Computed values

| Crystal | Space group | System | Method | Remark | Result |
|---|---|---|---|---|---|
| ScAl2N3 | #186 | neutral nitrogen-site vacancy (VN) (next to 1 Al and 3 Sc), 48-atom supercell, referenced to the pure elements | r2SCAN meta-GGA | - | energy of formation 4.55 eV |
| InGaN2 | P-4m2 | neutral In-on-Ga antisite, 32-atom cell | DFT (PBE) | - | average outward displacement of the defect's nearest neighbors 0.161 Å; greatest distance moved by any host atom 0.161 Å |
| NbW3S4Te4 | #6 | - | optB88-vdW | doubtful | mean density of states in a window of roughly ±0.4 eV centred on EF 0.298 states/eV per atom |
| Ti2CN | R-3m | neutral C interstitial, 28-atom cell, from the pure elements | PET-OMat-S (machine-learned potential) | - | energy of formation 5.39 eV |
| InGaMgO4 | #160 | - | DFT (PBE) | - | lattice parameter a 3.384 Å; c-axis length 25.58 Å |
| YLuV2O8 | #82 | - | DFT (PBE) | - | mh* (harmonic average over directions) 2.193 mₑ; GH 58.51 GPa; Hill-averaged Young's modulus 154.5 GPa; max. Γ phonon freq. (computed cell) 807.5 cm^-1; mixing enthalpy with respect to I41/a YVO4 and I41/a LuVO4 0.644 meV/atom; Hill-averaged Poisson ratio 0.321 |
| TaRu3 | #221 | neutral tantalum-site vacancy (VTa), Ta-rich limit, 32-atom supercell | PET-MAD-S 1.6 (machine-learned potential) | - | energy of formation 4.49 eV |
| orthorhombic TiNiSi | Pnma | Al substituting for Si, 1 in 8 | r2SCAN meta-GGA | - | mean density of states in a window of roughly ±0.4 eV centred on EF 0.524 states/eV per atom |
| RhCo | #166 | (11-20)-oriented surface, slab thickness = 6.5 Å | DFT (PBEsol) | - | magnetic moment 1.21 μ_B/atom |
| bulk Janus 3R-MoSSe | - | ultrathin sheet, number of layers: 2 | DFT (PBE) | doubtful | ionization potential (IP) 4.28 eV |
| TaWCSi | #2 | neutral tantalum-site vacancy (VTa) (16-fold site), +1.2% biaxial epitaxial strain on (001) (ordered-phase indexing), 24-atom simulation cell | DFT (PBEsol) | - | mean density of states in a window of roughly ±0.4 eV centred on EF 0.402 states/eV per atom |
| ordered PbCl0.5I1.5 | #156 | - | PBE+D3(BJ) | - | lattice parameter a 4.508 Å; c-axis length 26.52 Å |
| HfTiN | #65 | (100)-oriented surface, slab thickness = 7.0 Å | DFT (PBEsol) | - | mean density of states in a window of roughly ±0.2 eV centred on EF 0.706 states/eV per atom |
| NbPt2Si3 | #26 | silicon-site germanium (GeSi) (next to 1 Nb, 5 Pt and 2 Si), substitution level 1/12 | r²SCAN+D3(BJ)-ATM+SOC | - | mean density of states in a window of roughly ±0.4 eV centred on EF 0.291 states/eV per atom |
| LaYAl2O6 | I-42m | - | LAK | - | calculated energy gap 4.34 eV |
| Ga5AlN6 | Cm | neutral Cu interstitial, 36-atom cell, from the pure elements | DFT (PBE) | doubtful: it includes the strain energy of another functional's geometry | energy of formation 6.65 eV |
| Na2MnCl4 | #55 | (010)-oriented surface, slab thickness = 17.6 Å | DFT (PBEsol) | - | highest spin magnetic moment among all atomic sites 4.276 μB |
| RhPtO4 | Pmmm | - | MACE-MPA-0 (machine-learned potential) | - | average volume per atom 11.1 A^3/atom |
| L11 NiCu | R-3m | (10-10) surface, 4.4 Å film | DFT (PBE) | - | magnetic moment 0.23 μ_B/atom |
| Hf3NiSi4 | #6 | - | DFT (PBEsol) | - | average volume per atom 15.8 A^3/atom |
| PdPtTe2 | #164 | (11-20)-oriented surface, slab thickness = 10.5 Å | DFT (PBE) | - | mean density of states in a window of roughly ±0.2 eV centred on EF 0.587 states/eV per atom |
| HfTi2C3 | #164 | - | MACE-MPA-0 (machine-learned potential) | - | ΔEf -0.88 eV per atom |
| TaSi3C4 | #156 | - | rSCAN | - | mean density of states in a window of roughly ±0.4 eV centred on EF 0.143 states/eV per atom |
| Na2SeO4 | Fddd | (010) surface, 10.4 Å film | DFT (PBE) | - | calculated energy gap 3.17 eV |